DFT results

- In-Ga-O in the amorphous phase (In:Ga at. ratio 2:1), O atom (bonded to 3 In and 1 Ga; 3.70 Å from the defect) at an O vacancy (charge +2; the missing O was bonded to 4 In; nearest metals In at 2.2 Å, In at 2.3 Å, In at 2.3 Å, In at 2.5 Å and In at 3.6 Å): LAK on r2SCAN geometries (remark: such values missed their lab check; a learned potential made the glass; the sign means little, as η is near 1) ¹⁷O quadrupole coupling constant (C_Q) -1.06 MHz